Simulation summary

formula & functional & remark & result \\
\hline
Al diffusion along the Σ7 (321)[-111] symmetric tilt grain boundary in fcc Cu & RPBE & the same calculation in r2SCAN missed its lab check & energy of the substitutional Al above the most stable state of Al there 0.00 eV; energy of the pair of substitutional Al and a vacancy on Cu sites above the most stable state of Al there 0.27 eV; energy of the Al interstitial or interstitialcy above the most stable state of Al there 0.46 eV \\
Al diffusion along the (11-22)[1-100] symmetric tilt grain boundary in hcp Ru & r2SCAN & this method missed its lab check & energy of the substitutional Al above the most stable state of Al there 0.00 eV; energy of the pair of substitutional Al and a vacancy on Ru sites above the most stable state of Al there 2.17 eV \\